Computed values

EAM (force field) run on (111) cubic Ag3 Pd1 surface in Pm-3m, No. 221, film thickness 7.1 Å finished: surface energy σ = 1.03 J m⁻²
PET-OMat-S (machine-learned potential) run on (010) orthorhombic C3 Hf1 Nb1 Ta1 surface in Imm2, No. 44, film thickness 9.0 Å finished: surface energy σ = 1.31 J m⁻²
SevenNet-l3i5 (machine-learned potential) run on (11-20) trigonal Al1 Bi2 Ga1 surface in P3m1, No. 156, film thickness 4.5 Å finished: surface energy σ = 0.31 J m⁻²
PBEsol run on (100) orthorhombic B2 In1 P3 surface in Imm2, No. 44, film thickness 3.4 Å finished: surface energy σ = 0.79 J m⁻²
MACE-MPA-0 (machine-learned potential) run on (11-20) trigonal As2 O6 Sr1 surface in P-31m, No. 162, film thickness 9.8 Å finished: surface energy σ = 0.80 J m⁻²
rev-vdW-DF2 run on α-TiO in C2/m, (100) surface, 14.1 Å film (remark: doubtful: it includes the strain energy of another functional's geometry) finished: surface energy σ = 2.58 J m⁻²
MACE-MPA-0 (machine-learned potential) run on CaAg4Bi2 in R-3m, (10-10) surface, 4.2 Å film finished: surface energy σ = 0.57 J m⁻²
PBEsol run on MgZnO2 in Pmc21, (010) surface, 5.6 Å film finished: surface energy σ = 1.24 J m⁻²
AM05 run on (11-20) trigonal Ge3 S1 Se1 Te1 surface in P3m1, No. 156, film thickness 4.0 Å (remark: doubtful: it includes the strain energy of another functional's geometry) finished: surface energy σ = 0.18 J m⁻²
SevenNet-0 (machine-learned potential) run on YHg in Pm-3m, (110) surface, 15.6 Å film finished: surface energy σ = 0.62 J m⁻²
PBE run on TaNb3N4 in P-6m2, (11-20) surface, 7.4 Å film (remark: doubtful: it includes the strain energy of another functional's geometry) finished: surface energy σ = 2.67 J m⁻²
PET-MAD-S 1.6 (machine-learned potential) run on TaN in P-62m, (10-10) surface, 7.5 Å film finished: surface energy σ = 2.87 J m⁻²